Computed values

Task: estimate the r²SCAN+rVV10 result for C12H9ClN2S [P-1, #2].
Answer: conduction-band effective mass 4.00 m₀

Task: estimate the r2SCAN result for Sr2P2TeO9 [P-1, #2].
Answer: effective electron mass at 16° to the [1−10] direction 0.96 m₀, effective electron mass at 11° to the [110] direction 1.7 m₀ and electron effective mass perpendicular to the ab plane 31 m₀

Q: What does r2SCAN give for Y6In2C [Fm-3m, #225]?
A: The magnetisation μ_0M is 0.048 T and the spin polarization P at the Fermi energy is 7 %.

Q: What does r2SCAN give for CaAuIn6 [P4/mmm, #123]?
A: The CIE L* is 86, the CIELAB a* is -1, the b* is -2 and the C* is 3.

Q: What does r2SCAN give for Rh2GaAl8 [C2/m, #12]?
A: The avg. Im ε_inter for λ from 800 to 2500 nm is 36.

Q: What does r2SCAN give for Sr2In3 [Cmce]?
A: The CIE L* is 82, the CIELAB a* is 0.00, the b* is 3 and the C* is 3.

Q: What does r2SCAN give for SrReO4Cl [C2/m, #12]?
A: The conduction-band effective mass is 3.00 m₀.

Task: estimate the r2SCAN result for V2W3Cr2 [R-3m, #166].
Answer: bulk modulus B 198 GPa

Q: What does r2SCAN give for Fr4KLiGa2F12 [R-3m, #166]?
A: The electric field gradient (EFG) V_zz at potassium nuclei is 0.178 ×10²¹ V/m², the K-site field-gradient asymmetry parameter is 0.00, the magnitude of C_Q(K) is 0.260 MHz, the highest K NQR frequency is 0.130 MHz, the electric field gradient (EFG) V_zz at lithium nuclei is 0.071 ×10²¹ V/m² and the Li-site field-gradient asymmetry parameter is 0.00.

Task: estimate the r2SCAN result for Ag2AuSn4 [C2/m, #12].
Answer: Sn 5p orbital occupancy per atom 2.6 and occupied Sn 5p band center relative to the Fermi level -3.23 eV

Task: estimate the HSE06 result for CuCmOTe [P4/nmm, #129].
Answer: calculated smallest direct band-gap energy E_g,dir 2.32 eV and calculated E_g (with SOC) 1.99 eV

Task: estimate the r2SCAN result for InCr4S8 [F-43m].
Answer: density 3.77 g cm⁻³

Task: estimate the r2SCAN result for Cu2Al5 [C2/c, #15].
Answer: spectral position of the reflectivity minimum 740 nm and dip reflectivity R_dip 73 %

Q: What does r²SCAN+rVV10 give for Ba3B2S6 [C2/c, #15]?
A: The single-crystal elastic constant C44 is 19.2 GPa, the single-crystal elastic constant C55 is 22.0 GPa, the single-crystal elastic constant C66 is 22.0 GPa, the single-crystal elastic constant C15 is 3.1 GPa, the single-crystal elastic constant C25 is -3.4 GPa and the single-crystal elastic constant C35 is 1.0 GPa.

Q: What does r2SCAN give for PdSn2 [I4_1/acd, #142]?
A: The B_0 is 92 GPa.

Task: estimate the r2SCAN result for Nb2CrRh9 [P4/mmm, #123].
Answer: magnitude of C_Q(Cr) 2.68 MHz and highest Cr NQR frequency 1.34 MHz